First-principles data

When BiHf3 (space group P-3m1) is calculated with r²SCAN+rVV10, the density is 12.66 g/cm³, the energy above competing phases is 165 meV/atom, the cohesive energy is 5.67 eV/atom and the states at Fermi level is 0.62 per eV per atom.
We ran vdW-DF-cx on Ba2LaN2 (space group P-3m1) and found that its energy of formation is -0.93 eV/atom.
When BaCdS2 (space group I-42d) is calculated with HSEsol, the net moment is 0.00 μB/atom.
We ran DFT (r2SCAN) on P2UV4 (space group P4_2/mnm) and found that its energy of formation is -0.78 eV/atom.
We ran DFT-PBE on BiGdRh (space group Pnma) and found that its density is 11.17 g/cm³, its energy above competing phases is 25 meV/atom, its cohesive energy is 4.70 eV/atom and its states at Fermi level is 0.68 per eV per atom.
We ran r²SCAN+U on F8Mn3 (space group C2) and found that its calculated least direct gap is 1.67 eV.
We ran r²SCAN+U on CsMn2O4 (space group I-4) and found that its volume is 20.6 Å³/atom.
When Os3Pd4Re5 (space group R3m) (nonmagnetic calculation) is calculated with DFT (r2SCAN), the energy of formation is -0.02 eV/atom.
We ran DFT (r2SCAN) on CuKSe4Y2 (space group Cmcm) and found that its energy of formation is -1.77 eV/atom.
We ran DFT (r2SCAN) on MgFe3Ni3P4 (space group P-6m2) and found that its largest atomic moment is 2.14 μB, its magnetisation is 0.00 T, its size of the spin polarisation at Fermi level is 0.0 % and its lead of parallel spins over the best other order is -34 meV per magnetic atom.
We ran HSEsol on MgSnTe4Tl2 (space group I-42m) and found that its net moment is 0.00 μB/atom.
When LiMnCrO4 (space group Imma) (start: r²SCAN) is calculated with spin-polarised G₀W₀@r²SCAN, the margin from the conduction edge up to the lowest empty d level by G0W0 from r2SCAN is 0.00 eV.
When YBiTeI (space group R-3m) is calculated with r²SCAN+rVV10, the energy of formation is -1.18 eV/atom.
We ran r²SCAN+rVV10 on Ag3BrTe (space group R32) and found that its energy of formation is -0.14 eV/atom.
We ran DFT-PBE on double perovskite Ca2CoO6Ta and found that its net moment is 0.00 μB/atom.
When MgMnAlO4 (space group Imma) is calculated with r²SCAN+U, the volume is 10.1 Å³/atom.
We ran DFT-PBE on CoFeP (space group Pnma) and found that its volume is 10.9 Å³/atom.
When AlKO8Si3 (space group Pna2_1) is calculated with r²SCAN0, the volume is 14.2 Å³/atom.
When MgGeP2 (space group I-42d) (ion: Mg, by: vacancy, directions: 1) is calculated with a learned potential (on structures that it relaxed and DFT didn't), the migration barrier for Mg by vacancies along the easiest path, by a learned potential is 0.64 eV.
When Li3PS4 (space group Pmn2_1) is calculated with hybrid DFT (HSE06), the calculated least direct gap is 3.91 eV.
When Br5Cu2Tl3 (space group R32) is calculated with r²SCAN+rVV10, the density is 6.78 g/cm³, the energy above competing phases is 60 meV/atom and the cohesive energy is 2.93 eV/atom.
When ordered Cs0.75Na0.25Sn (space group Cmcm) is calculated with DFT-PBE, the volume is 44.7 Å³/atom.
We ran optB88-vdW on C2Li7Nd (space group P4/mmm) (remark: 4f moments left out) and found that its net moment is 0.00 μB/atom.
When Au3CsSe2 (space group P-3m1) is calculated with HSEsol, the net moment is 0.00 μB/atom.